Computed values

When zinc blende Zn0.67Mg0.33O with Y on 12.5% of the cation sites and compensating vacancies on 6.25% of the cation sites (stress-free, one quasi-random Zn23Mg16Y6O48 cell) is calculated with PBEsol (remark: not checked against measurements), the lattice parameter a is 4.593 Å.
We ran optB88-vdW//rev-vdW-DF2 on the reaction Al(CH3CH(CH2)CH3)Cl2* → Al(CH3CH(CH2)CH3)Cl* + Cl* on Al/Cu-terminated η2-CuAl(001) (axes b < c < a) (remark: this method puts whole depositions too far uphill) and found that its reaction energy for separately adsorbed reactants and products is 0.21 eV.